compound & symmetry & system & experiment & theory & remark & surface formation energy [J/m^2] \\
\hline
Mg$_2$GeO$_4$ (magnesium orthogermanate) & Fd$\bar{3}$m & (2 1 1) face & - & DFT-r2SCAN & - & 1.90 \\
(0 0 1) CoMnLuSi$_2$ surface & P4/nmm & - & - & DFT-r2SCAN & - & 1.96 \\
(01$\bar{1}$6) GdLa$_5$O$_8$ surface & P3m1 & - & - & DFT-r2SCAN & - & 0.81 \\
(1 0 1) Sn$_2$AuCu$_5$ surface & Pmm2 & - & - & DFT-r2SCAN & - & 0.98 \\
Be4Ni3Al5O16 & P1 & (-211) surface & - & DFT-r2SCAN & may be polar & 1.89 \\
LiFeP$_2$O$_7$ (lithium iron(III) diphosphate) & P2$_1$ & (1 0 0) face & - & r²SCAN+U & - & 0.61 \\
(1 0 0) CrMn$_2$O$_6$ surface & P4$_2$/mnm & - & - & DFT-r2SCAN & - & 1.41 \\
Li14MgF16 & I4/mmm & (001) surface & - & DFT-r2SCAN & - & 0.46 \\
(0 1 0) NbTi$_2$Na$_2$Te$_5$ surface & Pmm2 & - & - & DFT-r2SCAN & - & 0.51 \\
MnNiGe & F-43m & (210) surface & - & DFT-r2SCAN & - & 1.59 \\
(1 1 1) Al$_2$Si$_2$O$_7$ surface & C2/m & - & - & DFT-r2SCAN & perhaps lowered by a distortion & 0.70 \\
ScNiSi2 & Cmcm & (111) surface, no spin & - & DFT-r2SCAN & - & 1.59 \\
Zn2RhIr3S8 & P-43m & (100) surface & - & DFT-r2SCAN & may be polar & 1.16 \\
(11$\bar{2}$4) Ni2In-type strontium difluoride surface & P6$_3$/mmc & - & SrF2 (fluorite, Fm-3m): surface energy = 0.356 J/m² (controlled cleavage) & DFT-r2SCAN & - & 0.40 \\
(1 1 1) Pd$_5$CoTi$_2$ surface & Cmcm & - & - & DFT-PBEsol & - & 2.18 \\
AgSbSe & P-1 & (111) surface & - & r²SCAN+rVV10 & - & 0.45 \\
RbAu (rubidium auride) & Pm$\bar{3}$m & (2 2 1) face & - & DFT-r2SCAN & - & 0.25 \\
Ni8Be3AlSi4 & R3 & (11-23) surface, no spin & - & DFT-r2SCAN & - & 2.27 \\
(10$\bar{1}$1) Fe$_3$YSi$_2$ surface & P6/mmm & - & - & DFT-r2SCAN & - & 2.08 \\
(10$\bar{1}$4) YKO$_2$ surface & R$\bar{3}$m & - & - & r²SCAN+rVV10 & - & 0.81 \\
(1 1 0) BiCdNa$_2$KO surface & Cmcm & - & - & r²SCAN+rVV10 & - & 0.39 \\
(3 2 1) Ba$_4$P$_2$S surface & I$\bar{4}$2d & - & - & r²SCAN+rVV10 & - & 0.71 \\
(10$\bar{1}$3) AgCs$_3$I$_2$ surface & P$\bar{3}$m1 & - & - & DFT-r2SCAN & - & 0.15 \\
(02$\bar{2}$1) PdMn$_3$ surface & R$\bar{3}$m & - & - & DFT-r2SCAN & - & 1.64 \\
Cs2MgGe4 & Cmcm & (110) surface & - & DFT-r2SCAN & - & 0.16 \\
(2 0 $\bar{1}$) GaMn$_2$Li$_2$Te$_5$ surface & Cc & - & - & DFT-r2SCAN & perhaps lowered by a distortion & 0.31 \\
Mn4Pt2Cu2N & P4/mmm & (112) surface & - & DFT-r2SCAN & - & 1.69 \\
(1 1 1) AlMn$_3$ surface & I4/mmm & - & - & DFT-r2SCAN & - & 1.89 \\
(1 0 1) BiPoONF$_2$ surface & Pmm2 & - & - & DFT-r2SCAN & - & 0.45 \\
CaCO$_3$ (calcium carbonate) & P$\bar{1}$ & (1 0 $\bar{1}$) face & CaCO3 (R-3c): surface energy = 0.23 J/m² (experimental) & DFT-r2SCAN & - & 0.55 \\
ZnSnSb$_2$ (zinc tin antimonide) & Pmma & (0 0 1) face & - & r²SCAN+rVV10 & - & 0.55 \\
(11$\bar{2}$2) CrBa$_3$S$_5$ surface & P6$_3$/mcm & - & - & DFT-r2SCAN & - & 0.50 \\